First-principles data

Crystal & Case & Method & Remark & d(Si-H), q = 0 [angstrom] & ωe of the Si-H stretch, charge state 0 [1/cm] & Anharmonic Si-H stretch wavenumber, charge state 0 [1/cm] & Harmonic vibrational frequency of the Si-D stretch, charge 0 [1/cm] & Anharmonic ν(Si-D), q = 0 [1/cm] \\
\hline
regular Si-Si bond with added H and OH near the interface of SiO2 on Si0.75Ge0.25(001) strained to Si & 1.6 Å into the Si0.75Ge0.25 from interface 1 & r2SCAN & one site in one model; its depth differs with its charge; this method missed its lab check & 1.488 & 2128 & 2040 & 1531 & 1485 \\